[r2SCAN+rVV10] Tl6SI4 [P4/mnc]: 6s orbital population per Tl atom (occupied states) = 1.9, normalized first moment of the occupied Tl 6s projected density of states about the VBM = -4.40 eV, 6p orbital population per Tl atom (occupied states) = 1.0, 3p orbital population per S atom (occupied states) = 4.6, normalized first moment of the occupied S 3p projected density of states about the VBM = -1.60 eV, 5p orbital population per I atom (occupied states) = 5.2
[r2SCAN] LaRhTe [P63/mmc]: 5s orbital population per Te atom (occupied states) = 1.5, DOS-weighted average of E − EF over occupied Te 5s states = -12.59 eV, 5p orbital population per Te atom (occupied states) = 4.2, DOS-weighted average of E − EF over occupied Te 5p states = -4.50 eV